Simulation summary

Crystal; Symmetry; Case; Theory; E_vac − EF [eV]
cubic InAg2Y(110) surface; Fm-3m; t_film = 9.7 Å; HISS; 3.9
monoclinic AlNi4Fe(100) surface; C2/m; t_film = 15.2 Å; PBEsol; 4.6
orthorhombic SnCuNb(010) surface; Pnma; t_film = 7.8 Å; r2SCAN; 4.3
β-Nb2C; P-31m; (11-20) surface, 10.8 Å film; rev-vdW-DF2; 3.6
tetragonal Pd2Ti(001) surface; I4/mmm; t_film = 17.2 Å; r²SCAN+SOC; 4.6
monoclinic Zr2Y3CaN6(100) surface; C2/m; t_film = 14.2 Å; r²SCAN+rVV10+SOC; 2.6
monoclinic Al5TaTi4(110) surface; P2/m; t_film = 10.3 Å; optB88-vdW; 4.0
tetragonal Mo2Nb(001) surface; I4/mmm; t_film = 4.8 Å; r2SCAN; 3.6
tetragonal NiRu4Y5(110) surface; P4/mmm; t_film = 4.8 Å; HSE06; 2.9
tetragonal PtRh4Ta5(110) surface; P4/mmm; t_film = 6.0 Å; r²SCAN+D3(BJ)+SOC; 4.5
Ru2WV3; -; slab model of the (010) surface, film thickness ~13 Å, {110}-oriented with respect to the parent cubic axes, Fe in place of the outermost Ru; PBEsol; 4.7
hexagonal Rh3W(10-11) surface; P63/mmc; t_film = 9.6 Å; PBEsol; 4.7
tetragonal Al2FeSc(110) surface; P4/mmm; t_film = 8.3 Å; r2SCAN; 3.7
monoclinic TiV2Ag2S6(110) surface; C2/m; t_film = 9.5 Å; OFR2; 5.1
GaAgSc; -; slab model of the (100) surface, film thickness ca. 9 Å, Miller–Bravais indices {11-20} in the underlying hexagonal lattice; r2SCAN; 4.4
RhLa3Se2; -; slab model of the (001) surface, about 9 Å thick, orientation given in the ordered crystal's axes, with tellurium in place of the outermost selenium; BLYP; 3.6